Computed values

Within PBEsol on HSE06 geometries, a calcium–vacancy defect pair (Ca<sub>Zr</sub>–V<sub>O</sub>) in monoclinic zirconium dioxide (charge +1, spin 1/2, on the O site with 3 Zr at a mean 2.09 Å, about C1 symmetry, nucleus: Zr with 7 O at 2.03 to 2.27 Å, 2.15 Å from the atom with the most spin) (remark: this charge is never the stable one) is found to have a quadrupole coupling eQVzz/h of ⁹¹Zr of -13.6 MHz and a net spin on the atom (in its Voronoi cell) of -0.012 electrons. Within r²SCAN on HSE06 geometries, sulfur at the oxygen position in ordered Hf<sub>0.5</sub>Zr<sub>0.5</sub>O<sub>2</sub> (space group Pc) (polar orthorhombic phase, Hf and Zr in alternate (001) planes, charge -1, spin 1/2, on the O site with 1 Hf and 2 Zr at a mean 2.11 Å, about C1 symmetry, nucleus: Zr with 7 O at 2.01 to 2.34 Å, 3.83 Å from the atom with the most spin) (remark: not checked against measurements) is found to have a quadrupole coupling eQVzz/h of ⁹¹Zr of 31.8 MHz.